{"formula": "tetragonal Ta5Ge3(101)", "sg": "I4/mcm", "case": "Ta termination above Ge", "xc": "DFT-r2SCAN", "vacuum work function [eV]": 4.22}